Computed values

When K₂SnCl₄I₂ in No. 139 is calculated with r²SCAN, the volume is 33.4 A^3/atom.

When Pd₃CoPtNi₇ in No. 25 is calculated with PBEsol, the volume is 12.0 A^3/atom.

We ran PET-OMat-S (machine-learned potential) on ordered Si₀.₅Sn₀.₅ in No. 115 and found that its volume is 27.7 A^3/atom.

When BaCaCdAs₂ in No. 36 is calculated with HSE06, the volume is 28.5 A^3/atom.